First-principles data

Formula; Theory; Hirshfeld partial charge on Ta in the reaction product [e]
gas-phase oxidative addition TaHCp2 + Cl2 → TaHCp2Cl2; ωB97X-D3(BJ); 0.43